A Zn_Ag⁰ center in Mg3Y3Ag2Zn (space group P31m, #157) (27-atom cell, from the pure elements) was studied in PET-OMAD-S (machine-learned potential), where its formation enthalpy equals 0.00 eV.
Within DFT-PBEsol, a P_Ge center (site 3 of 10) in Sn2Ge5 (space group Cm, #8) (1 in 30) is found to have an electronic DOS in a window of about ±0.4 eV centered on the Fermi energy of 0.146 states/eV per atom.
Within DFT-r2SCAN, CsRbHgF6 (space group P3m1) is found to have an electronic DOS in a window of about ±0.4 eV centered on the Fermi energy of 0.602 states/eV per atom.
Within DFT-PBEsol, a V_Se⁰ center (6-fold site) in Ca6ZrSe8 (space group Fm-3m, #225) (30-atom cell) (remark: doubtful) is found to have a net μ_spin per cell of 0.100 μB and a highest spin moment of any atom of 0.031 μB.